Compound	Symmetry	Functional	Crystallographic density Dx [g/cm3]	Atomisation energy per atom [eV atom⁻¹]	DOS at EF [per eV per atom]
nickel platinum silicide (NiPtSi)	F-43m	DFT (r2SCAN)	11.27	5.62	0.543